Calculated properties

Pd$_3$P$_2$S$_8$ (P$\bar{3}$m1, no. 164) by G0W0 with the Bethe-Salpeter equation (from r2SCAN) → energy of the lowest-lying direct excitonic state at the G₀W₀+BSE level 2.33 eV
Cs$_2$CuCoS$_2$Cl (Cccm, no. 66) by r2SCAN → volumetric mass density 4.52 g cm⁻³, decomposition energy (negative if stable) 1 meV per atom, cohesive energy (E$_{coh}$) 3.64 eV atom⁻¹
SrAgSi$_3$ (I4mm, no. 107) by r2SCAN → volumetric mass density 4.70 g cm⁻³, decomposition energy (negative if stable) 137 meV per atom, cohesive energy (E$_{coh}$) 3.92 eV atom⁻¹, density of states at the Fermi level 0.23 per eV per atom
NaOsO$_3$ (Pnma, no. 62) by r2SCAN → r2SCAN saturation magnetization μ_0M_s 0.00 T